compound & symmetry & case & theory & peak thermoelectric power factor (PF) for holes at room temperature with a constant relaxation time of 10 fs [μW/(cm K²)] & peak thermoelectric power factor (PF) for holes along the most favourable axis at room temperature with a constant relaxation time of 10 fs [μW/(cm K²)] & thermoelectric power factor (PF) anisotropy ratio, best/worst axis, with hole doping optimised for the best axis (T = 300 K) \\
\hline
BiCuTe$_{2}$ & R3m & temperature: 300, bands: hse06, doping: 20 & Boltzmann transport at a constant relaxation time (r2SCAN's bands fitted to HSE06's, with spin-orbit coupling) & 9.9 & 12.0 & 1.3 \\